At the PBEsol level, TaNiSi (P-62m) shows an E_f of -0.66 eV per atom.
According to HSE06, Ba2CdTeO6 (Fm-3m) has an E_f of -1.98 eV per atom.